Simulation summary

compound  space group  system  theory  result
rhombohedral Al2Fe5  R-3m  neutral Vac_Fe center (site 2 of 3), 28-atom host supercell  HSE06  DOS near EF (about ±0.4 eV) 0.294 states/eV per atom; spin polarisation near the Fermi level -27.65 %; net magnetic moment of the simulation cell (spin only) 51.98 μB; largest single-site spin moment (m_max) 3.090 μB
Heusler Co2GeMn  -  Sn_Mn center, 1 of 8 replaced  PBEsol  DOS near EF (about ±0.4 eV) 0.417 states/eV per atom; spin polarisation near the Fermi level 49.58 %; net magnetic moment of the simulation cell (spin only) 37 μB; largest single-site spin moment (m_max) 3.084 μB
orthorhombic CuGeO3  Pmma  -  SOGGA  DOS near EF (about ±0.4 eV) 0.203 states/eV per atom; spin polarisation near the Fermi level -42.16 %; largest single-site spin moment (m_max) 0.601 μB
Ba2ZnO3  C2/c  Sc substituting for Ba (site 2 of 2), 1 in 8  PBEsol  computed largest energy gap near the Fermi level 2.700 eV; computed gap between the highest occupied and lowest unoccupied levels 0.000 eV
tetragonal At2Zn  I-42d  neutral At_Zn center, Zn-rich case, periodic cell with 30 atoms  r2SCAN  ΔEf 4.00 eV
monoclinic ordered W0.25Mo0.75S0.5Se1.5  Pm  neutral Vac_Se center (site 2 of 6), 24-atom host supercell  r2SCAN+rVV10  mean radial displacement of the defect's first coordination shell (positive outward) -0.047 Å; displacement d_max of the most displaced host atom 0.072 Å
monoclinic LaPtSn2  P21/m  Zr_La center (15-fold site), 1 of 8 replaced  r2SCAN+SOC  DOS near EF (about ±0.4 eV) 0.351 states/eV per atom
AgCu2AlS4  I-42m  Cd substituting for Al, 1 in 4  PBEsol+DMFT  max. long-lived d moment (PM state) 0.030 μB; maximum equal-time d-shell moment 0.466 μB